{"formula": "amorphous multicomponent oxide with In, Ga and Zn cations in a mole ratio of 1:4:1", "case": "O atom (bonded to 1 In, 1 Ga and 1 Zn; 3.07 Å from the defect) at an O vacancy holding one H (charge +1; as H on metal; the missing O was bonded to 1 In, 1 Ga and 1 Zn; nearest metals Ga at 1.9 Å, In at 2.1 Å, Zn at 2.2 Å, Ga at 3.5 Å and Zn at 3.6 Å)", "xc": "DFT (r2SCAN)", "remark": "not checked against measurements; a learned potential made the glass; without the cell's charged background, about 0.2 eV higher per unit of positive charge; with the core hole its sign may differ", "O 1s binding energy shift in the initial-state approximation, relative to the O mean in the pristine film [eV]": 0.01, "initial-state ΔBE(O 1s) vs. the same atom without the defect [eV]": 0.31}
{"formula": "amorphous In-Zn mixed oxide with a molar In-to-Zn ratio of 1:3", "case": "O atom (bonded to 1 In and 3 Zn; 3.89 Å from the defect) at interstitial H (charge +1; as a hydroxyl; nearest metals Zn at 2.2 Å, Zn at 2.3 Å, Zn at 2.5 Å, Zn at 2.7 Å and Zn at 2.7 Å)", "xc": "DFT (r2SCAN)", "remark": "not checked against measurements; a learned potential made the glass; without the cell's charged background, about 0.2 eV higher per unit of positive charge; with the core hole its sign may differ", "O 1s binding energy shift in the initial-state approximation, relative to the O mean in the pristine film [eV]": -0.08, "initial-state ΔBE(O 1s) vs. the same atom without the defect [eV]": -0.29}
{"formula": "amorphous multicomponent oxide with In, Ga and Zn cations in a mole ratio of 3:1:1", "case": "O atom (bonded to 2 In and 1 Ga; 3.29 Å from the defect) at interstitial H (charge -1; as a hydroxyl; nearest metals In at 2.6 Å, Zn at 2.8 Å, In at 2.8 Å, In at 2.9 Å and In at 3.0 Å)", "xc": "DFT (r2SCAN)", "remark": "not checked against measurements; a learned potential made the glass; it may ionize in a larger cell; metals trap two of the electrons, and in HSE06 such forms are almost never as stable as charge +1; includes a lasting rearrangement of the glass; without the cell's charged background, about 0.2 eV higher per unit of positive charge; with the core hole its sign may differ", "O 1s binding energy shift in the initial-state approximation, relative to the O mean in the pristine film [eV]": 0.01, "initial-state ΔBE(O 1s) vs. the same atom without the defect [eV]": -0.20}
{"formula": "amorphous Ga-Zn mixed oxide with a molar Ga-to-Zn ratio of 1:5", "case": "O atom (bonded to 2 Ga and 1 Zn; 3.01 Å from the defect) at interstitial H (charge -1; as H on metal; nearest metals Zn at 1.6 Å, Ga at 1.7 Å, Ga at 3.1 Å, Zn at 3.2 Å and Zn at 3.4 Å)", "xc": "DFT (r2SCAN)", "remark": "not checked against measurements; a learned potential made the glass; usually not the lowest form at this charge; without the cell's charged background, about 0.2 eV higher per unit of positive charge; with the core hole its sign may differ", "O 1s binding energy shift in the initial-state approximation, relative to the O mean in the pristine film [eV]": 0.16, "initial-state ΔBE(O 1s) vs. the same atom without the defect [eV]": -0.12}
{"formula": "amorphous Ga-Zn mixed oxide with a molar Ga-to-Zn ratio of 5:1", "case": "O atom (bonded to 3 Ga; 2.63 Å from the defect) at interstitial H (charge -1; as H on metal; nearest metals Ga at 1.6 Å, Ga at 2.3 Å, Ga at 2.8 Å, Ga at 2.9 Å and Zn at 3.0 Å)", "xc": "DFT (r2SCAN)", "remark": "not checked against measurements; a learned potential made the glass; usually not the lowest form at this charge; without the cell's charged background, about 0.2 eV higher per unit of positive charge; with the core hole its sign may differ", "O 1s binding energy shift in the initial-state approximation, relative to the O mean in the pristine film [eV]": 0.56, "initial-state ΔBE(O 1s) vs. the same atom without the defect [eV]": -0.20}
{"formula": "amorphous In-Zn mixed oxide with a molar In-to-Zn ratio of 1:5", "case": "O atom (bonded to 2 In and 2 Zn; 3.29 Å from the defect) at an O vacancy (charge 0; the missing O was bonded to 1 In and 3 Zn; nearest metals In at 2.1 Å, Zn at 2.2 Å, Zn at 2.5 Å, Zn at 2.7 Å and Zn at 3.1 Å)", "xc": "DFT (r2SCAN)", "remark": "not checked against measurements; a learned potential made the glass; it may ionize in a larger cell; with the core hole its sign may differ", "O 1s binding energy shift in the initial-state approximation, relative to the O mean in the pristine film [eV]": 0.35, "initial-state ΔBE(O 1s) vs. the same atom without the defect [eV]": 0.06}
{"formula": "amorphous multicomponent oxide with In, Ga and Zn cations in a mole ratio of 1:3:6", "case": "O atom (bonded to 3 Ga; 3.09 Å from the defect) at an O vacancy holding one H (charge -1; as H on metal; the missing O was bonded to 1 Ga and 3 Zn; nearest metals Zn at 1.9 Å, Zn at 2.0 Å, Ga at 2.1 Å, Zn at 2.7 Å and Ga at 2.8 Å)", "xc": "DFT (r2SCAN)", "remark": "not checked against measurements; a learned potential made the glass; metals trap two of the electrons, and in HSE06 such forms are almost never as stable as charge +1; without the cell's charged background, about 0.2 eV higher per unit of positive charge; with the core hole its sign may differ", "O 1s binding energy shift in the initial-state approximation, relative to the O mean in the pristine film [eV]": 0.30, "initial-state ΔBE(O 1s) vs. the same atom without the defect [eV]": -0.21}
{"formula": "amorphous In-Zn mixed oxide with a molar In-to-Zn ratio of 5:1", "case": "O atom (bonded to 3 In; 2.70 Å from the defect) at an O vacancy holding two H (charge 0; as two H on metals; the missing O was bonded to 3 In; nearest metals In at 1.8 Å, In at 2.2 Å, In at 2.3 Å, In at 3.1 Å and In at 3.3 Å)", "xc": "DFT (r2SCAN)", "remark": "not checked against measurements; a learned potential made the glass; includes a lasting rearrangement of the glass; with the core hole its sign may differ", "O 1s binding energy shift in the initial-state approximation, relative to the O mean in the pristine film [eV]": -0.46, "initial-state ΔBE(O 1s) vs. the same atom without the defect [eV]": -0.13}
{"formula": "amorphous Ga-Zn mixed oxide with a molar Ga-to-Zn ratio of 2:1", "case": "O atom (bonded to 2 Ga and 1 Zn; 2.64 Å from the defect) at interstitial H (charge +1; as a hydroxyl; nearest metals Ga at 2.4 Å, Zn at 2.5 Å, Zn at 2.6 Å, Ga at 2.7 Å and Ga at 3.0 Å)", "xc": "DFT (r2SCAN)", "remark": "not checked against measurements; a learned potential made the glass; includes a lasting rearrangement of the glass; without the cell's charged background, about 0.2 eV higher per unit of positive charge; with the core hole its sign may differ", "O 1s binding energy shift in the initial-state approximation, relative to the O mean in the pristine film [eV]": -0.04, "initial-state ΔBE(O 1s) vs. the same atom without the defect [eV]": 0.17}
{"formula": "amorphous multicomponent oxide with In, Ga and Zn cations in a mole ratio of 4:1:1", "case": "O atom (bonded to 3 In; 3.94 Å from the defect) at interstitial H (charge -1; as H on metal; nearest metals Zn at 1.8 Å, In at 1.8 Å, Zn at 3.2 Å, Ga at 3.4 Å and Ga at 3.7 Å)", "xc": "DFT (r2SCAN)", "remark": "not checked against measurements; a learned potential made the glass; usually not the lowest form at this charge; includes a lasting rearrangement of the glass; without the cell's charged background, about 0.2 eV higher per unit of positive charge; with the core hole its sign may differ", "O 1s binding energy shift in the initial-state approximation, relative to the O mean in the pristine film [eV]": -0.51, "initial-state ΔBE(O 1s) vs. the same atom without the defect [eV]": 0.15}
{"formula": "amorphous In-Ga mixed oxide with a molar In-to-Ga ratio of 1:2", "case": "O atom (bonded to 2 In and 1 Ga; 2.47 Å from the defect) at an O vacancy (charge +2; the missing O was bonded to 2 In and 1 Ga; nearest metals In at 2.2 Å, In at 2.3 Å, Ga at 2.8 Å, Ga at 3.3 Å and Ga at 3.5 Å)", "xc": "DFT (r2SCAN)", "remark": "not checked against measurements; a learned potential made the glass; includes a lasting rearrangement of the glass; without the cell's charged background, about 0.2 eV higher per unit of positive charge; with the core hole its sign may differ", "O 1s binding energy shift in the initial-state approximation, relative to the O mean in the pristine film [eV]": 0.41, "initial-state ΔBE(O 1s) vs. the same atom without the defect [eV]": 0.92}
{"formula": "amorphous In-Ga mixed oxide with a molar In-to-Ga ratio of 2:1", "case": "O atom (bonded to 2 In and 1 Ga; 2.93 Å from the defect) at an O vacancy holding one H (charge -1; as H on metal; the missing O was bonded to 2 In and 2 Ga; nearest metals In at 1.9 Å, Ga at 1.9 Å, Ga at 2.1 Å, In at 2.6 Å and Ga at 3.5 Å)", "xc": "DFT (r2SCAN)", "remark": "not checked against measurements; a learned potential made the glass; metals trap two of the electrons, and in HSE06 such forms are almost never as stable as charge +1; without the cell's charged background, about 0.2 eV higher per unit of positive charge; with the core hole its sign may differ", "O 1s binding energy shift in the initial-state approximation, relative to the O mean in the pristine film [eV]": 0.22, "initial-state ΔBE(O 1s) vs. the same atom without the defect [eV]": -0.15}
{"formula": "amorphous multicomponent oxide with In, Ga and Zn cations in a mole ratio of 2:3:1", "case": "O atom (bonded to 2 Ga and 1 Zn; 3.88 Å from the defect) at interstitial H (charge -1; as a hydroxyl; nearest metals Ga at 2.3 Å, In at 2.7 Å, In at 2.8 Å, In at 3.1 Å and Ga at 3.2 Å)", "xc": "DFT (r2SCAN)", "remark": "not checked against measurements; a learned potential made the glass; it may ionize in a larger cell; metals trap two of the electrons, and in HSE06 such forms are almost never as stable as charge +1; without the cell's charged background, about 0.2 eV higher per unit of positive charge; with the core hole its sign may differ", "O 1s binding energy shift in the initial-state approximation, relative to the O mean in the pristine film [eV]": 0.07, "initial-state ΔBE(O 1s) vs. the same atom without the defect [eV]": 0.25}
{"formula": "amorphous In-Ga-Zn oxide (In:Ga:Zn = 2:1:3)", "case": "O atom (bonded to 1 In, 1 Ga and 3 Zn; 3.12 Å from the defect) at interstitial H (charge +1; as a hydroxyl; nearest metals Zn at 2.5 Å, Zn at 2.5 Å, Zn at 2.6 Å, In at 2.7 Å and In at 3.2 Å)", "xc": "DFT (r2SCAN)", "remark": "not checked against measurements; a learned potential made the glass; includes a lasting rearrangement of the glass; without the cell's charged background, about 0.2 eV higher per unit of positive charge; with the core hole its sign may differ", "O 1s binding energy shift in the initial-state approximation, relative to the O mean in the pristine film [eV]": 0.63, "initial-state ΔBE(O 1s) vs. the same atom without the defect [eV]": 0.14}
{"formula": "amorphous multicomponent oxide with In, Ga and Zn cations in a mole ratio of 2:1:2", "case": "O atom (bonded to 1 In, 1 Ga and 1 Zn; 2.99 Å from the defect) at an O vacancy holding one H (charge -1; as H on metal; the missing O was bonded to 1 Ga and 3 Zn; nearest metals Zn at 1.7 Å, Ga at 2.1 Å, Zn at 2.5 Å, Zn at 2.8 Å and In at 2.8 Å)", "xc": "DFT (r2SCAN)", "remark": "not checked against measurements; a learned potential made the glass; it may ionize in a larger cell; metals trap two of the electrons, and in HSE06 such forms are almost never as stable as charge +1; without the cell's charged background, about 0.2 eV higher per unit of positive charge; with the core hole its sign may differ", "O 1s binding energy shift in the initial-state approximation, relative to the O mean in the pristine film [eV]": -0.15, "initial-state ΔBE(O 1s) vs. the same atom without the defect [eV]": 0.10}
{"formula": "amorphous multicomponent oxide with In, Ga and Zn cations in a mole ratio of 10:1:1", "case": "O atom (bonded to 2 In and 1 Zn; 3.08 Å from the defect) at an O vacancy holding one H (charge +1; as H on metal; the missing O was bonded to 3 In and 1 Ga; nearest metals Ga at 1.8 Å, In at 2.2 Å, In at 2.5 Å, In at 2.8 Å and In at 3.6 Å)", "xc": "DFT (r2SCAN)", "remark": "not checked against measurements; a learned potential made the glass; the structure isn't a minimum in HSE06; without the cell's charged background, about 0.2 eV higher per unit of positive charge; with the core hole its sign may differ", "O 1s binding energy shift in the initial-state approximation, relative to the O mean in the pristine film [eV]": -0.01, "initial-state ΔBE(O 1s) vs. the same atom without the defect [eV]": 0.12}